r2SCAN ΔSCF gives N_Si-Te_Si in Si-I (charge +1, atom: Te with 3 Si at 2.57 Å and 1 N at 3.11 Å, part of the defect) (remark: such values missed their lab check, which had only other elements; one k-point can split like atoms by about 0.3 eV) a Te 3d core-level shift with respect to Te_Si in the +2 charge state of -1.03 eV, a Te 3d initial-state CLS vs. Te_Si (q = +2) of -1.16 eV and a core-hole screening contribution to the Te 3d binding-energy shift with respect to substitutional Te_Si with charge +2 of 0.13 eV.